Simulation summary

We ran DFT (LDA) on alpha-cristobalite germanium dioxide (-0.8% [110] uniaxial strain) and found that its mean electron mass is 0.43 m_e.
When C4H4GaI3N2 (space group P-1) (+1.6% biaxial strain in the (001) plane, other dimensions held) is calculated with DFT (LDA) (remark: doubtful), the mean electron mass is 5.10 m_e.
We ran HSE06+D3(BJ) on phenanthrene (C14H10) (pressure: 1.5 GPa) and found that its theoretical band gap is 3.47 eV.
We ran PET-MAD-S 1.6 (machine-learned potential) on NaF5 (space group I4_1/amd, #141) and found that its energy of formation is -0.84 eV/atom.
We ran GAM on NiSr3O4 (space group R-3c, #167) and found that its net moment is 0.25 μB/atom.
When In2BP2As (space group Cm) is calculated with MACE-MPA-0 (machine-learned potential), the shear modulus (Hill average) is 22.90 GPa, the Young's modulus (Hill average) is 61.73 GPa, the Poisson's ratio (Hill average) is 0.348, the Vickers hardness (empirical estimate) is 3.458 GPa, the longitudinal speed of sound in a polycrystal is 4.530 km/s and the transverse speed of sound in a polycrystal is 2.189 km/s.
We ran DFT-HSE06 on Sr2Pd3ZnGe4 (space group P-4m2) (+1% uniaxial strain along [001]) and found that its theoretical band gap is 0.00 eV.
We ran DFT-r2SCAN on V2GaAlO8 (space group P-1, #2) and found that its mean electron mass is 2.62 m_e.